We ran r²SCAN on Lu3Au5 in P-62m and found that its bulk modulus B_0 is 110 GPa. When Ba₂RuAlO₆ in Fm-3m, No. 225 is calculated with r²SCAN (remark: not the ground state), the bulk modulus B_0 is 175 GPa. When Ba₂LaFeO₆ in Fm-3m, No. 225 is calculated with HSE (remark: not the ground state), the bulk modulus B_0 is 133 GPa. We ran SevenNet-l3i5 (machine-learned potential) on Ca2Zr3O8 in C2/m and found that its bulk modulus B_0 is 108 GPa. We ran PET-OMat-S (machine-learned potential) on VCo₂Ga₃ in P4/mmm, No. 123 and found that its bulk modulus B_0 is 157 GPa. When Rb2KNb3O9 in P3m1 is calculated with r²SCAN, the bulk modulus B_0 is 105 GPa. We ran GGA-PBEsol on NbMoN in P3m1, No. 156 and found that its bulk modulus B_0 is 255 GPa. When Cu₂HfSSe₂ in C2/m, No. 12 is calculated with PET-MAD-S 1.6+D3(BJ) (machine-learned potential), the bulk modulus B_0 is 60 GPa. When VGaO₃ in Cmcm, No. 63 is calculated with MACE-MPA-0 (machine-learned potential) (remark: not the ground state), the bulk modulus B_0 is 158 GPa. We ran PET-OMAD-S (machine-learned potential) on Ta₅MoPt₁₀ in Immm, No. 71 and found that its bulk modulus B_0 is 256 GPa. When MgHg₂Se₃ in Cm, No. 8 is calculated with PET-OMat-S+D3(BJ) (machine-learned potential), the bulk modulus B_0 is 48 GPa. When Ba₆PtAs₂ in C2/m, No. 12 is calculated with GGA-PBEsol, the bulk modulus B_0 is 13 GPa.